Calculated properties

At the DD-r2SCAN level, Co on La's site in hexagonal La2O3 (space group P-3m1) (net spin 3 μB at charge -1 and 2 μB at charge -2, in a metastable form at charge -2) (remark: it has rearranged away from the named sites; such values missed their lab check) shows a vertical photoionization energy for electron emission from charge state -2 of 2.93 eV. According to RPBE at r2SCAN's lattice, a pair made of Mg-site B and Mg-site Ti in rocksalt MgO (charge -1, Cs symmetry, local vibrational mode: the only one, mainly a stretch of O-B) (remark: its lab check passed, but had no case like this) has a harmonic frequency ω of 1000 cm^-1. At the HISS level, an ordinary Ge–Ge bond carrying an added H atom near the GeO2/Ge(001) interface, with the GeO2 nitrided (distance from interface 2 into the Ge: 1.1 Å) (remark: one site in one model; the passivant doesn't stay bonded at the defect; the defect moves or rebonds away from this site; not checked against measurements) shows a binding energy of H relative to a free H atom (positive if bound), charge state 0 before and after binding of 1.93 eV. According to r2SCAN on HSE06 geometries, a pair made of Al-site Mg and Al-site Si in α-Al2O3 (charge +1, spin 1/2, about C1 symmetry, nucleus: Al with 6 O at 1.83 to 1.98 Å, 1.87 Å from the atom with the most spin) has a quadrupole coupling constant C_Q(²⁷Al) of -2.25 MHz and a Voronoi spin population of the atom of -0.007 electrons. At the r2SCAN meta-GGA level, a Zn atom (bonded to 4 O; to 5 O without the defect; 3.77 Å from the defect) at interstitial H (charge -1; as a hydroxyl; nearest metals Zn at 2.2 Å, Zn at 2.3 Å, Zn at 2.4 Å, Zn at 2.4 Å and Zn at 2.5 Å) in amorphous oxide of In and Zn in the atomic ratio 1:5 (remark: such values missed their lab check; a learned potential made the glass; metals trap two of the electrons, and in HSE06 such forms are almost never as stable as charge +1; includes a lasting rearrangement of the glass) shows a ⁶⁷Zn quadrupole coupling C_Q (eQV_zz/h) of -13.4 MHz and a η_Q of 0.41. According to PBEsol on HSE06 geometries, Pt on Ga's site in zinc-blende GaAs (space group F-43m) (charge +1, spin 1, about Cs symmetry, nucleus: Ga with 4 As at 2.44 to 2.47 Å, 4.04 Å from the atom with the most spin, mean of 3 alike) (remark: the ground state is unsure; sensitive to the k-mesh; rough, as it's sensitive to the k-mesh; the isotropic part lacks core polarization) has a Fermi contact term for ⁶⁹Ga of 47.4 MHz and a ⁶⁹Ga anisotropic hyperfine parameter b (A∥ = a + 2b) of 3.17 MHz. According to r2SCAN meta-GGA, substitutional Bi in cubic Al (space group Fm-3m) (remark: not checked against measurements) has a dissolution energy of Bi, referenced to bulk Bi of 2.17 eV. At the r2SCAN+rVV10 level, the band of the antisymmetric Hf-Cl stretch of Cl bonded to Hf (one mode per cell) at the reacting site before the step O-HfCl3* + iPrOH → O-HfCl2(OiPr)* + HCl (earlier: HfCl4 binds at O-H and loses Cl as HCl) on (101)-oriented alpha-cristobalite SiO2 with 4.9 Q3 Si-OH surface sites per nm² (supercell cross-section 1.6 nm²) (remark: such values missed their lab check in r2SCAN+rVV10; less sure, as it couples to atoms that were held) shows a harmonic frequency ω of 356 cm^-1 and a ν̃_harm with H replaced by ²H of 353 cm^-1. At the HSE06 ΔSCF on r2SCAN geometries level, a pair made of Y-site Al and Y-site Hf in bixbyite Y2O3 (charge +1, on the Y site with 6 O at 2.25 to 2.33 Å and the Y site with 6 O at 2.28 Å, atom: O with 1 Hf at 2.05 Å and 2 Y at 2.21 to 2.26 Å, 2.0 Å from the defect) (remark: such values missed their lab check) shows an O 1s core-level shift (CLS) referenced to the ideal bulk crystal of 0.06 eV. According to LAK ΔSCF on r2SCAN geometries, an O atom (of a hydroxyl; neighbours Ga at 1.85 Å (which has 4 O), Ga at 1.90 Å (4 O); H at 0.996 Å; 1.0 Å from the defect) at interstitial H (charge -1; as a hydroxyl; nearest metals Ga at 2.4 Å, Ga at 2.4 Å, Ga at 2.6 Å, Ga at 2.9 Å and Ga at 3.0 Å) in amorphous Ga-Zn oxide (Ga:Zn = 2:1) (remark: a learned potential made the glass; metals trap two of the electrons; includes a lasting rearrangement of the glass; without the cell's charged background, about 0.2 eV higher per unit of positive charge) has a XPS chemical shift ΔE_b of the O 1s level relative to its mean in the defect-free film of 1.72 eV. At the RPBE//rev-vdW-DF2 level, the reaction Al(C2H5)3* → Al(C2H5)2* + C2H5* on Al-terminated RuAl(100) precovered with 2.5 Me-amd per nm² (1.61 nm² cell, Me-amd: N,N'-dimethylacetamidinate) (remark: the layer rearranges into a higher form than its reference, and a lower one may exist; the clean surface's cell may differ in width) shows a transition-state destabilisation relative to the clean surface, both energies referenced to the gas (positive = less stable) of 2.44 eV. At the r2SCAN ΔSCF on r2SCAN+rVV10 geometries level, an N atom (in C6H18N3Sn; bonded to 2 C and Sn) of the adsorbed product of the step O-H* + Sn(NMe2)4 → O-Sn(NMe2)3* + HNMe2 on hydroxylated monoclinic HfO2(-111), with 2.3 terminal OH, 2.3 bridging OH and 2.3 H2O per nm² (coverage 0.76 per nm²) (remark: its lab check passed, but had no case like this; the product may have lower forms) shows an E_B(N 1s) (adsorbate-free surface E_vac = 0, calibrated to one experimental line) of 402.37 eV. According to HSE06 ΔSCF on r2SCAN+rVV10 geometries, a Si atom (in ClH2Si; bonded to 2 H and Cl, and to C of the surface) of reacted SiH2Cl2 (split into ClH2Si (on C and Si) and Cl (on Si)) on bare (11-20) face of 4H-SiC (adsorbed at a surface density of 0.93 × 10¹⁴ per cm²) (remark: its lab check passed, but had no case like this; other products may be lower) has an E_B(Si 2p3/2) (adsorbate-free surface E_vac = 0, calibrated to one experimental line) of 107.31 eV and a Si 2p3/2 core-level shift with respect to the substrate line of 1.75 eV. At the HSE06-D3//r2SCAN+rVV10 level, Si(OEt)4 adsorbed on GaN(0001), with NH2 on three in four of the top Ga atoms and NH3 on the rest (associative (non-dissociative) adsorption at 0.95 nm⁻²) (remark: not checked against measurements; the slab has an unscreened polarization field) shows an adsorbate binding energy E_b (more negative = stronger binding) of -0.87 eV. At the HSE06 on r2SCAN geometries level, an O atom (of a hydroxyl; neighbours In at 2.21 Å (which has 5 O), In at 2.24 Å (6 O), In at 2.25 Å (6 O); H at 0.970 Å; 0.97 Å from the defect) at an O vacancy holding two H (charge +2; as one H on metal and a hydroxyl; the missing O was bonded to 3 In and 1 Ga; nearest metals In at 2.1 Å, Ga at 2.2 Å, In at 2.2 Å, In at 2.5 Å and In at 3.4 Å) in amorphous oxide of In and Ga in the atomic ratio 3:1 (remark: such values missed their lab check; a learned potential made the glass) shows a ¹⁷O quadrupole coupling constant (C_Q) of -6.21 MHz and a η_Q of 0.42. According to PBEsol on HSE06 geometries, a pair made of Al-site Y and a vacancy on the N sublattice in 2H-AlN (charge +2, spin 1/2, about Cs symmetry, nucleus: Al with 4 N at 1.88 to 1.94 Å, 2.95 Å from the atom with the most spin, mean of 2 alike) has a quadrupole coupling constant C_Q(²⁷Al) of 3.82 MHz and a Voronoi spin population of the atom of 0.004 electrons. At the RPBE//rev-vdW-DF2 level, SiHI2 on NiSi2(111) with Si termination and an I precoverage of 6.1 per nm² (cell cross-section 1.15 nm^2) (remark: the same calculation in rev-vdW-DF2 missed its lab check on clean surfaces) shows a reaction energy to form it from the gases HI, SiH4 and H2 of 0.13 eV and a ΔΔE_ads vs. clean surface (positive = weaker binding) of 1.66 eV. At the r2SCAN meta-GGA level, a Zn atom (bonded to 4 O at 1.92 to 2.10 Å) in amorphous phase of In-Ga-Zn-O with 5:1:6 cation stoichiometry (non-defective cell, melt-quench realization 5) (remark: such values missed their lab check; a learned potential made the glass) shows a ⁶⁷Zn quadrupole coupling C_Q (eQV_zz/h) of -24.7 MHz and a η_Q of 0.54. According to PBE0-D3(BJ)/SMD//B3LYP-D4, the aqueous cleavage of the Ti-N bond of TiF3-NH2 (a cluster model of the oxidised surface of a nitride of Ti) by HO2⁻ (keeping its O-O bond) (3 further explicit waters, etchant at 1 mol/L, a path on which the metal first binds the new group) (remark: this method missed its lab check; includes the metal's uptake of water; the metal may hold too few waters) has a Gibbs energy change ΔG for forming the prereaction complex from the separated reactants at 25 °C of -136.8 kJ mol⁻¹, a Gibbs free energy of the first transition state (Ti-O bond formation) relative to the separated reactants at 25 °C of -106.9 kJ mol⁻¹, a G(intermediate) − G(separated reactants) at 25 °C (bond intact, new non-aqua ligand on the metal) of -131.7 kJ mol⁻¹, a free energy of the second transition state (Ti–N bond breaking) relative to the isolated reactants at 25 °C of -100.1 kJ mol⁻¹ and a relative free energy of the product complex (PC) at 25 °C, with the sum of the isolated reactants set to zero of -166.8 kJ mol⁻¹. At the G0W0@ωB97X-D3(BJ)//ωB97X-D3(BJ) level, gaseous Cr(CO)4(PF3) (name: tetracarbonyl(trifluorophosphine)chromium) (remark: not checked against measurements) shows a binding energy of occupied level 7 counted down from the HOMO, degenerate levels counted once of 15.4 eV, a binding energy of occupied level 8 counted down from the HOMO, degenerate levels counted once of 15.9 eV, a binding energy of occupied level 9 counted down from the HOMO, degenerate levels counted once of 16.1 eV, a binding energy of occupied level 10 counted down from the HOMO, degenerate levels counted once of 16.1 eV, a binding energy of occupied level 11 counted down from the HOMO, degenerate levels counted once of 16.5 eV and a binding energy of occupied level 12 counted down from the HOMO, degenerate levels counted once of 17.5 eV. According to DFT (PBEsol), the band of the antisymmetric deformation of CH3 bonded to two Rh (the lower in wavenumber of 2 such; one mode per cell) at the reacting site after the step OMe* → O* + CH3* (earlier: OMe is adsorbed alone) on Rh(111) (clean) (supercell cross-section 1.0 nm²) (remark: such values missed their lab check in r2SCAN+rVV10; the product may have lower forms) has a harmonic frequency ω of 1152 cm^-1. At the DFT (PBEsol) level, a pair made of substitutional As and substitutional Si in diamond-cubic Ge (at the measured lattice, charge +1, C3v symmetry, local vibrational mode: the highest of 2, 2-fold degenerate) shows an ω_harm (64-site cell, 1 k-point) of 379 cm^-1. According to RPBE ΔSCF on r2SCAN+rVV10 geometries, a C atom (bonded to H, 2 C and Hf, and to Mo of the surface) of intact adsorbed HfCp(NMe2)3 on Mo(110) (clean surface) (adsorbed at a surface density of 0.89 × 10¹⁴ per cm²) (remark: its lab check passed, but had no case like this; partly dissociated, with a bond stretched by over 18%) has an E_B(C 1s) (E_F = 0, calibrated to one experimental line) of 284.05 eV. According to r2SCAN ΔSCF on r2SCAN+rVV10 geometries, a C atom (in C8H21N2Si; bonded to 3 H and C, and to Cu of the surface) of reacted SiH2(NHtBu)2 (split into C8H21N2Si (on Cu and O) and OH (with O from the slab, with no bond to the surface)) on bare, unpassivated (111) Cu2O (adsorbed at a surface density of 0.81 × 10¹⁴ per cm²) (remark: its lab check passed, but had no case like this; another termination may be more stable; the surface is metastable, as it has a lower form; includes a rearrangement of the slab; other products may be lower) has an E_B(C 1s) (adsorbate-free surface E_vac = 0, calibrated to one experimental line) of 290.06 eV. At the HSE06 (relaxed in HSE06) level, interstitial H in amorphous In2O3 (in cells of 150 atoms) (150-atom sample no. 6) (remark: a learned potential made the glass; not checked against measurements; the RPA puts such levels lower in energy) shows a (+1/-1) CTL below the CBM (minimum-energy site for each charge, hydridic H only at -1) of -1.34 eV and an energy separation E_C − E_T for the +1/-1 transition between the lowest-energy sites of the two charge states of -0.90 eV. At the harmonic transition-state theory on r2SCAN+rVV10//rev-vdW-DF2 level, the reaction iPr-dad* + O* → CH3CH(CH3)NCHCHNC(CH3)CH3* + OH* on Ni(111) (iPr-dad: 1,4-diisopropyl-1,4-diazabutadiene) (remark: the same calculation in rev-vdW-DF2 missed its lab check on barriers) shows a 200 °C forward rate constant per site at unit coverages, log10(k/s⁻¹) of 4.1, a 300 °C forward rate constant per site at unit coverages, log10(k/s⁻¹) of 5.7, a 400 °C forward rate constant per site at unit coverages, log10(k/s⁻¹) of 6.9 and a base-10 logarithm of the per-site reverse rate constant in s⁻¹ at 300 °C and unit coverages of 3.8. According to LAK ΔSCF on r2SCAN geometries, the nearest metal to an H on metal at an O vacancy holding two H (charge +2) in amorphous In-Ga-Zn oxide (In:Ga:Zn = 3:1:1) (remark: not checked against measurements; a learned potential made the glass) has a 1σ width of the In 3d core-level shift (CLS) distribution for the 4 sites where that species is In of 0.25 eV. At the rev-vdW-DF2 level, CH3Br on the Si/Ti-terminated C54 TiSi2(131) surface (a < b < c setting) (remark: this method missed its lab check on binding energies) shows a ΔG_ads (harmonic approximation, 200 °C, 10 Pa) of 0.13 eV, a ΔG_ads (harmonic approximation, 300 °C, 10 Pa) of 0.35 eV and a ΔG_ads (harmonic approximation, 400 °C, 10 Pa) of 0.57 eV. According to optB88-vdW//rev-vdW-DF2, Ru(CH2CHCH2)2(cod) adsorbed on Ru(0001) precovered with 1.9 CH2CHCH2 per nm² (1.59 nm² cell, cod: 1,5-cyclooctadiene) (remark: the same calculation in rev-vdW-DF2 missed its lab check on clean surfaces) has an adsorption energy ΔE_ads (exothermic negative) of -1.36 eV. At the r2SCAN+rVV10 level, wurtzite AlN doped with O (6.25% of anion sites), charge-compensated by cation vacancies (2.08% of cation sites) ((0001) film at -1% biaxial strain, Al47N45O3 cell, uniform polarization reversal through the layered hexagonal structure) (remark: this method missed its lab check; real films switch at far lower fields) shows an E_c,int from the path's maximum slope, forward direction of 43.1 MV/cm and an E_c,int from the path's maximum slope, backward direction of 43.2 MV/cm. According to r2SCAN on HSE06 geometries, Ga on Si's site next to interstitial Cr in diamond cubic Si (space group Fd-3m) (charge 0, spin 5/2, about C3v symmetry, nucleus: Si with 4 Si at 2.36 Å, 4.53 Å from the atom with the most spin, mean of 3 alike) has a Voronoi spin population of the atom of 0.009 electrons. According to r2SCAN on HSE06 geometries, Zr-site Cr in m-ZrO2 (charge +1, spin 1/2, about C1 symmetry, nucleus: Zr with 7 O at 2.03 to 2.30 Å, 3.13 Å from the atom with the most spin) (remark: not checked against measurements) has a ⁹¹Zr quadrupole coupling constant C_Q of -23.0 MHz.